* K₂Sn₂O₃ [I2₁3, #199]: r²SCAN shifted to the HSE06 gap zero-frequency electronic refractive index 2.13, high-frequency dielectric constant 4.54, index of refraction at 589 nm 2.39, direct absorption onset at α = 1 μm⁻¹ 1.91 eV, theoretical optical absorption onset relative to E_g 0.05 eV, direct absorption onset at α = 10 μm⁻¹ 3.03 eV